## few-layer WS2 (N = 4, stacking order AbA BcB CbC BcB), stacking order: bottom → top, anions: uppercase
HSE06 on r²SCAN+rVV10 geometries results
remark: not checked against measurements
VBM at Γ relative to the vacuum level above: -5.568 eV
VBM weight on layer 1 from the bottom: 10 %
VBM weight on layer 2 from the bottom: 40 %
VBM weight on layer 3 from the bottom: 40 %
VBM weight on layer 4 from the bottom: 10 %
conduction band minimum at K relative to the top vacuum level: -3.850 eV

## van der Waals stack of 4 MoS2 layers ordered AbA, BcB, CaC, AbA from the bottom up, stacking order: bottom → top, anions: uppercase
optB86b-vdW results
remark: not checked against measurements
VBM energy with the top-side vacuum level set to zero: -5.595 eV
CBM vs. vacuum (top surface): -4.595 eV

## 5-layer stack of WSe2 in AbA CaC AbA CaC AcA stacking, stacking order: bottom → top, anions: uppercase
rev-vdW-DF2 with spin-orbit coupling results
remark: not checked against measurements
VBM at Γ relative to the vacuum level above: -5.009 eV
VBM weight on layer 1 from the bottom: 6 %
VBM weight on layer 2 from the bottom: 27 %
VBM weight on layer 3 from the bottom: 42 %
VBM weight on layer 4 from the bottom: 22 %
VBM weight on layer 5 from the bottom: 4 %

## 3-layer stack of BN in Ab Bc Cb stacking, stacking order: bottom → top, anions: uppercase
HSE06 on r²SCAN+rVV10 geometries results
remark: not checked against measurements
absolute K-point VBM position (referenced to the vacuum above): -6.510 eV
VBM weight on layer 1 from the bottom: 100 %
VBM weight on layer 2 from the bottom: 0.00 %
VBM weight on layer 3 from the bottom: 0.00 %
conduction band minimum at M relative to the top vacuum level: -0.936 eV
layer 1 contribution to the CBM (layers counted from the bottom): 16 %